Calculations on a neutral chromium monovacancy in trigonal chromium selenide bromide in P3m1, trigonal (27-atom cell) with r²SCAN (remark: doubtful) yield a total spin magnetic moment of the cell of 21 μ_B and a largest local spin magnetic moment μ<sub>spin</sub> of 3.188 μ_B. With PBEsol, we obtain for a neutral cobalt monovacancy (14-fold site) in tetragonal FeCo<sub>4</sub>Ga<sub>3</sub> in P4/mmm, tetragonal (32-atom cell) (remark: doubtful) a total spin magnetic moment of the cell of 19.01 μ_B. With PBEsol, we obtain for a sulfur dopant on an antimony site (site 6 of 7) in trigonal In<sub>2</sub>Al<sub>6</sub>AsSb<sub>7</sub> in P3m1, trigonal (1 in 28) (remark: doubtful: the moment doesn't fit the electron count, so bands are partly filled on this k-mesh) a total spin magnetic moment of the cell of 0.556 μ_B and a largest local spin magnetic moment μ<sub>spin</sub> of 0.035 μ_B. Calculations on a nitrogen dopant on an oxygen site (site 3 of 4) in monoclinic Mg<sub>3</sub>Zn<sub>4</sub>O<sub>7</sub> in C2, monoclinic (1 in 14) with PBEsol yield a total spin magnetic moment of the cell of 1 μ_B and a largest local spin magnetic moment μ<sub>spin</sub> of 0.516 μ_B. With PBEsol+SOC, we obtain for a neutral tantalum monovacancy in monoclinic scandium tantalate in P2/m, monoclinic (24-atom cell) (remark: doubtful: the cell, or its vacuum, may be too small for this result) a total spin magnetic moment of the cell of 2.999 μ_B, a largest local spin magnetic moment μ<sub>spin</sub> of 0.765 μ_B and a maximum absolute local orbital moment of 0.002 μ_B. With PBEsol+SOC, we obtain for an aluminum dopant on a lithium site (site 1 of 3) in rhombohedral Li<sub>7</sub>TaO<sub>6</sub> in R3, rhombohedral (1 in 14) a total spin magnetic moment of the cell of 1.965 μ_B, a largest local spin magnetic moment μ<sub>spin</sub> of 1.098 μ_B and a maximum absolute local orbital moment of 0.279 μ_B. With PBEsol, we obtain for V substituting for Bi in Ba2BiTaO6 in C2/m (1 in 4) a total spin magnetic moment of the cell of 2 μ_B and a largest local spin magnetic moment μ<sub>spin</sub> of 1.505 μ_B. Calculations on a cobalt dopant on a tellurium site in trigonal InSiTe<sub>3</sub> in P-31m, trigonal (1 in 18) with r²SCAN+rVV10 yield a total spin magnetic moment of the cell of 1 μ_B and a largest local spin magnetic moment μ<sub>spin</sub> of 1.509 μ_B. With r²SCAN+D3(BJ)-ATM, we obtain for a neutral indium monovacancy (site 4 of 4) in rhombohedral In<sub>4</sub>Ga<sub>2</sub>AlP<sub>7</sub> in R3m, rhombohedral (42-atom cell) (remark: doubtful: the moment doesn't fit the electron count, so bands are partly filled on this k-mesh) a total spin magnetic moment of the cell of 1.708 μ_B and a largest local spin magnetic moment μ<sub>spin</sub> of 0.458 μ_B. Calculations on a molybdenum dopant on a titanium site in tausonite (strontium titanate) (1 in 8) with r²SCAN (remark: doubtful: the moment doesn't fit the electron count, so bands are partly filled on this k-mesh) yield a total spin magnetic moment of the cell of 1.333 μ_B and a largest local spin magnetic moment μ<sub>spin</sub> of 0.643 μ_B. With r²SCAN, we obtain for a silicon dopant on an arsenic site (next to 3 Al and 1 B) in trigonal AlB<sub>2</sub>As<sub>3</sub> in P3m1, trigonal (1 in 27) (remark: doubtful) a total spin magnetic moment of the cell of 0.366 μ_B and a largest local spin magnetic moment μ<sub>spin</sub> of 0.036 μ_B. With r²SCAN, we obtain for a neutral Al vacancy (site 1 of 2) in YInAl2N4 in I-4 (40-atom cell) a total spin magnetic moment of the cell of 3 μ_B and a largest local spin magnetic moment μ<sub>spin</sub> of 0.519 μ_B.